Within PET-OMat-S (machine-learned potential), Ba₂AuIn₃ (Cm, monoclinic) (under an applied pressure of 4 GPa) is found to have a mean atomic volume of 29.0 A^3/atom. Within B3LYP, Nb₄Rh₄Ga₂BiSb (I4̄, tetragonal) is found to have a min. optical phonon freq. at Γ (imag. as negative) of 89.94 cm-1. Au₅Ag (P2/m, monoclinic) was studied in HSE03, where its near-Fermi-level density of states (DOS, window half-width ≈ 0.4 eV) equals 0.250 states/eV per atom. Rb₂NaRhI₄Br₂ (C2/m, monoclinic) (under an applied pressure of 4 GPa) was studied in HISS, where its theoretical direct band gap equals 2.482 eV. K₂HfH₆ (P6̄2m, hexagonal) was studied in GGA-PBEsol, where its C13 equals 12.26 GPa, its C33 equals 123.4 GPa, its C44 equals 18.90 GPa, its isotropic Poisson ratio (VRH) equals 0.238, its longitudinal acoustic velocity (polycrystalline average) equals 4.285 km s⁻¹ and its polycrystalline transverse sound velocity equals 2.511 km s⁻¹. Within rVV10, AsOF (P-1) (at 2 GPa) (remark: without LO-TO splitting) is found to have a highest-frequency Γ mode without LO–TO splitting of 639 cm-1. CsRbHCl (R3m, rhombohedral) ((0001) biaxial strain, ε = +1.6%) was studied in evGW0@r²SCAN, where its theoretical band gap Eg equals 6.16 eV. Sr2Ir2AlSi (P4mm) (-4.5% biaxial strain in the (001) plane) was studied in r2SCAN meta-GGA, where its near-Fermi-level density of states (DOS, window half-width ≈ 0.2 eV) equals 0.681 states/eV per atom, its ΔE vs. the undeformed cell equals 51.63 meV/atom and its half-trace of the in-plane stress tensor (compression negative) equals -6.894 GPa.